Simulation summary

[PBEsol+DMFT] Pd4 Sb4 Zr3 in I-42m (remark: doubtful: differences from other cells or methods may come from unequal k-meshes, smearings or other settings): maximum short-time (τ = 0) d-shell moment = 0.788 μ_B
[PBEsol+DMFT] C3 N3 Ti4 V2 in P3m1, neutral C-on-N antisite (site 2 of 3), 48-atom cell: maximum short-time (τ = 0) d-shell moment = 1.764 μ_B